Compound; Symmetry; System; Functional; Remark; Pair interaction energy E_int (negative values indicate attraction) [eV]
Mg2Cd4Zn4TeS9; R3m; middle pair; vdW-DF-C09; doubtful: it includes the strain energy of another functional's geometry; -0.897
W₉Ga₂Si₁₆; P1, #1; close pair; LDA; doubtful: it includes the strain energy of another functional's geometry; 0.130
Mg9Te8S; Cm; middle pair; PET-MAD-S 1.6 (machine-learned potential); -; -0.107
Na8CdSb3; Cm; middle pair; GGA-PBE; doubtful: it includes the strain energy of another functional's geometry; -0.272
GaGe₈Si₃; P1, #1; middle pair; PET-OMAD-S (machine-learned potential); -; 0.317
In2Ga2Al2Sb5As; Cm; close pair; PW91; doubtful: it includes the strain energy of another functional's geometry; -0.224
Sn₂Pt₂S₂SbSe₅; Cm, #8; close pair; LDA; doubtful: it includes the strain energy of another functional's geometry; 0.025
Y2Sc4In2CN7; I-42m; middle pair; GGA-PBE; doubtful; -0.098
Li8I7Br; I4/mmm; far pair; r²SCAN; doubtful: it includes the strain energy of another functional's geometry; 0.014
Ga₇FeSe₈; Cm, #8; far pair; GGA-PBEsol; doubtful: it includes the strain energy of another functional's geometry; -0.142
Pd₅AuAl₉; P31m, #157; far pair; EAM (force field); -; -0.008
Y₇TiN₈; Cm, #8; far pair; optB88-vdW; doubtful: it includes the strain energy of another functional's geometry; -0.005